Simulation summary

rhombohedral Pt8La3Ca (space group R3m, no. 160), neutral La-on-Pt antisite (site 4 of 4), 48-atom cell
functional: HSE06
density of electronic states g(E) within roughly 0.4 eV on either side of the Fermi level: 0.383 states/eV per atom

rhombohedral GaZr2N (space group R3m, no. 160), neutral Zr vacancy (site 1 of 2), 28-atom cell
functional: HSE06
density of electronic states g(E) within roughly 0.4 eV on either side of the Fermi level: 0.308 states/eV per atom

rhombohedral TaYN2(10-10) surface (space group R-3m, no. 166), 3.7 Å film
functional: r2SCAN
mean nearest-neighbor separation: 2.103 Å
film thickness t from the outermost nuclear positions: 4.704 Å
closest atom–atom distance: 1.859 Å

Ti2WTa2C5 (space group R-3m), neutral Ta vacancy, 40-atom cell
functional: r2SCAN
density of electronic states g(E) within roughly 0.4 eV on either side of the Fermi level: 0.249 states/eV per atom

monoclinic InAg3 (space group C2/m, no. 12), Pb incorporated on the In sublattice, 1 in 8
functional: TM
remark: doubtful: it includes the strain energy of another functional's geometry
ΔE_sub: 0.78 eV

MgCd4Se2Te3 (space group R3m), (11-20) surface, 8.9 Å film
functional: BEEF-vdW
valence band maximum below the vacuum level: 5.76 eV

rhombohedral Ti2GaCuO6 (space group R3, no. 146), Pd incorporated on the Cu sublattice, 1 in 4
functional: AM05
calculated occupied-unoccupied gap: 0.000 eV

monoclinic Li3H3N2 (space group Pm, no. 6), S incorporated on the N sublattice (4-fold site), 1 in 8
functional: mBJ
remark: doubtful
net spin magnetisation per cell: 1 μB

triclinic Te2O3Cl2 (space group P-1, no. 2)
functional: HSE06+D3
crystallographic density Dx: 4.174 g/cc
mean nearest-neighbor separation: 2.032 Å
a-axis lattice constant: 5.757 Å
unit-cell edge length b: 6.848 Å
c-axis lattice parameter: 8.287 Å
mean nearest-neighbor distance dNN(Cl): 2.403 Å

hexagonal AgIn7 (space group P-6m2, no. 187)
functional: r2SCAN
E_f: 0.06 eV atom⁻¹

hexagonal MoTiS2Te2 (space group P-6m2, no. 187), In incorporated on the Mo sublattice, 1 in 4
functional: rev-vdW-DF2
density of electronic states g(E) within roughly 0.4 eV on either side of the Fermi level: 0.712 states/eV per atom

TlCdSbBr6 (space group P312), (11-20) surface, 3.6 Å film
functional: HISS
calculated smallest valence-to-conduction band gap at the same k-point: 3.022 eV